* As1 Cs2 Tl1 (No. 38): r2SCAN+rVV10 V/N 42.8 A^3/atom
* C3 Na4 Np1 O11 (No. 9): r2SCAN+U magnetic polarization J 0.049 T
* Au3 Ir1 Zn4 (No. 123): r2SCAN small-sphere absorption in water over the 400–700 nm range 20 μm²/μm³, small-sphere absorption in water over the 700–1350 nm range 2.9 μm²/μm³
* Au2 Mg1 Sr2 (No. 12): r2SCAN distance between the nearest magnesium and gold atoms 2.75 angstrom, distance between the nearest strontium and gold atoms 3.23 angstrom